We ran r2SCAN meta-GGA on orthorhombic CrFe₅Ir₆ (space group Immm) and found that its formation energy from the elements is -0.2 eV per atom.
When cubic Au₃Cd (space group Pm-3m) is calculated with r2SCAN meta-GGA, the reflectance at a wavelength of 450 nm is 54 %, the reflectance at a wavelength of 550 nm is 62 %, the reflectance at a wavelength of 633 nm is 79 % and the reflectance at a wavelength of 650 nm is 84 %.
We ran r2SCAN+rVV10 on SiC6N4H8F6 (space group Cmmm) and found that its VB1–VB2 splitting is 1.16 eV.
We ran r2SCAN meta-GGA on cubic Ni₅S₈ (space group F-43m) and found that its average volume per atom is 16 Å³/atom.
We ran r2SCAN+rVV10 on orthorhombic As₂CsLi₄Rb (space group Pmm2) and found that its electron density-of-states effective mass is 0.27 m0, its conduction band effective density of states Nc at 300 K is 3.6e+18 cm^-3, its spacing of the two lowest CBs is 0.85 eV, its mh is 0.59 m0, its hole DOS effective mass is 1.5 m0 and its valence band effective density of states Nv at 300 K is 4.5e+19 cm^-3.
We ran HSE06 hybrid DFT on monoclinic OSeTa (space group P2₁/c) and found that its calculated smallest direct gap is 0.62 eV, its calculated band gap in the presence of spin-orbit coupling is 0.54 eV and its calculated spin-orbit-corrected direct band-gap energy is 0.54 eV.
We ran r2SCAN meta-GGA on FeCoB (space group Fmmm) and found that its minimum B–B interatomic distance is 2.08 angstrom, its minimum cobalt–boron bond distance d_min is 2.14 angstrom and its minimum iron–boron bond distance d_min is 2.16 angstrom.
We ran r2SCAN meta-GGA on tetragonal Sc₈Zn (space group I4/mmm) and found that its (ρλ)_max (worst transport axis) is 33.6 ×10⁻¹⁶ Ω m² and its transport spin polarization is -9 %.
We ran r2SCAN meta-GGA on orthorhombic ordered Mg₁.₅Zn₁.₅Al₄ (space group Immm) and found that its bulk modulus B is 67 GPa.
When trigonal SeTe₂ (space group P-3m1) is calculated with r2SCAN+rVV10, the average Bader volume per Te atom is 28.9 Å³ and the average Bader volume per Se atom is 27.1 Å³.
When tetragonal BiN₂Th₂ (space group I4/mmm) is calculated with r2SCAN meta-GGA, the hyperbolic bandwidth is 1.33 eV and the avg. Im ε_inter for λ from 800 to 2500 nm is 1.6.
When monoclinic AgB₂F₈ (space group C2/m) is calculated with r2SCAN+rVV10, the intralayer electron effective mass is 9.4 m0, the electron density-of-states effective mass is 8.0 m0, the conduction band effective density of states Nc at 300 K is 5.6e+20 cm^-3, the mh is 3.5 m0, the in-plane hole effective mass is 2.6 m0 and the hole DOS effective mass is 3.6 m0.
We ran r2SCAN meta-GGA on orthorhombic Ge₂Sb₂Sc₅ (space group Cmce) and found that its (ρλ)_max (worst transport axis) is 45.0 ×10⁻¹⁶ Ω m² and its transport spin polarization is 22 %.
When hexagonal Ga₃IrSc₃Sn₂ (space group P-62m) is calculated with r2SCAN meta-GGA, the elastic modulus c11 is 144 GPa, the elastic modulus c12 is 58.7 GPa, the elastic modulus c13 is 58.1 GPa, the elastic modulus c33 is 183 GPa and the elastic modulus c44 is 68.0 GPa.
When hexagonal CoKO₉P₃ (space group P-6c2) is calculated with HSE06 hybrid DFT, the maximum absolute site-projected moment within Co spheres is 2.68 μB.
When monoclinic Ce₂HfN₆Sr₃ (space group C2/m) is calculated with r2SCAN meta-GGA, the cerium electric field gradient (Vzz) is 19.3 ×10²¹ V/m², the Ce quadrupolar asymmetry parameter ηQ is 0.01, the hafnium electric field gradient (Vzz) is 7.43 ×10²¹ V/m², the Hf quadrupolar asymmetry parameter ηQ is 0.05, the absolute value of eQV_zz/h at the hafnium nucleus is 605 MHz and the highest Hf NQR frequency is 130 MHz.
When Y2Cu3ZnGe4 (space group P-4m2) is calculated with r2SCAN meta-GGA, the abs. cross section per particle volume (small sphere in water, 400–700 nm) is 13 μm²/μm³ and the abs. cross section per particle volume (small sphere in water, 700–1350 nm) is 5.3 μm²/μm³.
We ran r2SCAN meta-GGA on HfZrCoIr (space group F-43m) and found that its Hf atomic magnetic moment μ(Hf) is -0.04 μB, its Co atomic magnetic moment μ(Co) is 1.70 μB and its Ir atomic magnetic moment μ(Ir) is 0.29 μB.
We ran r2SCAN meta-GGA on SrMg2InSn (space group I4mm) and found that its bulk modulus B is 42 GPa.
When CuCoF4 (space group I4/mcm) is calculated with HSE06 hybrid DFT, the maximum absolute site-projected moment within Co spheres is 2.73 μB and the maximum absolute site-projected moment within Cu spheres is 0.82 μB.
We ran r2SCAN + spin-orbit coupling on monoclinic GaMn (space group C2/m) and found that its anisotropy constant K is 0.25 MJ/m³ and its MCA energy is 0.044 meV per magnetic atom. Experimentally, GaMn (L1_0, P4/mmm) has a magnetic anisotropy constant of 2.17 MJ/m³ (perpendicular anisotropy, highest reported value).
When rhombohedral GeP₂Se₆ (space group R3) is calculated with r2SCAN+rVV10, the elastic modulus c15 is 2.1 GPa.
When monoclinic C₈H₁₇N₃O₄ (space group P2₁) is calculated with r2SCAN+rVV10 shifted to the HSE06 gap, the direct optical absorption onset E_onset at 1 μm⁻¹ is 6.27 eV, the calculated absorption onset energy minus bandgap is 0.09 eV, the direct optical absorption onset E_onset at 10 μm⁻¹ is 6.68 eV, the direct contribution to the absorption coefficient at 589 nm is 0.00 per μm and the ideal solar cell efficiency for a 0.5 μm thick absorber with direct absorption only is 0.0 %.
We ran r2SCAN meta-GGA on Pd5Au6Sn (space group Immm) and found that its tin electric field gradient (Vzz) is 15.9 ×10²¹ V/m² and its Sn quadrupolar asymmetry parameter ηQ is 0.14.